SrCuInS3 (strontium copper indium sulfide) in Cmcm
functional: MACE-MPA-0 (machine-learned potential)
formation energy from the elements: -0.97 eV/atom

HfNi2Si2 (hafnium nickel silicide) in I4/mmm
functional: HSE06
formation energy from the elements: -0.82 eV/atom

Ti3Se (titanium selenide) in Cmcm
functional: PBEsol
formation energy from the elements: -0.71 eV/atom

Rb2Na4Ag2SO3 in Pm
functional: r2SCAN+D3(BJ)
remark: doubtful: it includes the strain energy of another functional's geometry
formation energy from the elements: -1.09 eV/atom

WMoGe2Si2 in Cm
functional: SevenNet-0 (machine-learned potential)
formation energy from the elements: -0.31 eV/atom

Ta2Nb2AsSb3 in Pmm2
functional: AM05
remark: doubtful: it includes the strain energy of another functional's geometry
formation energy from the elements: -0.22 eV/atom

BePbZnCdS4 in I-4
functional: HSE06
formation energy from the elements: -0.76 eV/atom

MgHg2Zn5S8 in P3m1
functional: revTPSS
remark: doubtful: it includes the strain energy of another functional's geometry
formation energy from the elements: -0.63 eV/atom

Na2CdCl4 (sodium cadmium chloride) in Cmmm
functional: PET-OMat-S (machine-learned potential)
formation energy from the elements: -1.68 eV/atom

Nb4N3 (niobium nitride) in Cmmm
functional: PET-OMAD-S (machine-learned potential)
formation energy from the elements: -1.16 eV/atom

Sr2Zn3Ge (strontium zinc germanide) in R-3m
functional: HSE06
remark: doubtful: it includes the strain energy of another functional's geometry
formation energy from the elements: -0.22 eV/atom

VSiW in I4mm
functional: PBEsol
formation energy from the elements: -0.27 eV/atom

InGa3P2Sb2 in Pm
functional: PBEsol+D3(BJ)
remark: doubtful: it includes the strain energy of another functional's geometry
formation energy from the elements: -0.09 eV/atom

Mg3Cd5S5Te3 in P3m1
functional: r2SCAN+rVV10+SOC
remark: doubtful: it includes the strain energy of another functional's geometry
formation energy from the elements: -0.94 eV/atom

Hf2SSeTe2 in Pm
functional: rVV10
formation energy from the elements: -1.11 eV/atom

Ta-Fe-Rh compound Ta3FeRh2 in P4/mmm
functional: HSE06
formation energy from the elements: -0.23 eV/atom

Ba2LaTaO6 in P21/c
functional: r²SCAN
formation energy from the elements: -3.38 eV/atom

AgBiOSe in P4/nmm
functional: MACE-MPA-0+D3(BJ) (machine-learned potential)
formation energy from the elements: -0.78 eV/atom

Ag-Au-Sn compound AgAuSn2 in P4/mmm
functional: PET-OMat-S (machine-learned potential)
formation energy from the elements: 0.00 eV/atom

Sr-Cu-Au-Bi compound Sr6Cu2AuBi3 in Immm
functional: HSE06
formation energy from the elements: -0.68 eV/atom

LiSbSe2 in R-3m
functional: GAM
formation energy from the elements: -0.43 eV/atom

Ge5SSe2Te2 in R3m
functional: LDA
formation energy from the elements: -0.17 eV/atom

Cs2SeF2BrCl3 in Fmm2
functional: LDA
formation energy from the elements: -1.72 eV/atom

YRu2Zn2C (yttrium ruthenium zinc carbide) in P4/mmm
functional: SevenNet-0 (machine-learned potential)
formation energy from the elements: -0.33 eV/atom

Be2Si2P3Sb in C2
functional: PET-OMat-S (machine-learned potential)
formation energy from the elements: -0.23 eV/atom

Ni-Cu compound NiCu3 in Cmmm
functional: PET-OMat-S (machine-learned potential)
formation energy from the elements: 0.01 eV/atom

PdPtBr6 in R-3
functional: vdW-DF-cx
remark: doubtful: it includes the strain energy of another functional's geometry
formation energy from the elements: -0.46 eV/atom

Ba2AuSb (barium gold antimonide) in Fm-3m
functional: r²SCAN
formation energy from the elements: -1.12 eV/atom

CdHg4SSe4 in I-4m2
functional: HSE06
formation energy from the elements: -0.39 eV/atom

Na3Au2Br (sodium gold bromide) in P4/mmm
functional: MACE-MPA-0 (machine-learned potential)
formation energy from the elements: -0.69 eV/atom

Lu3InS6 (lutetium indium sulfide) in R3
functional: WC
formation energy from the elements: -1.66 eV/atom

Fe-Co-Pd compound FeCo4Pd in P2/m
functional: r²SCAN
formation energy from the elements: 0.01 eV/atom